Simulation summary

Crystal, Symmetry, System, Method, Density of electronic states g(E) within roughly 0.2 eV on either side of the Fermi level [states/eV per atom]
NbTiC2(10-10) slab, R-3m, 3.6 Å thin film, DFT-PBE, 0.389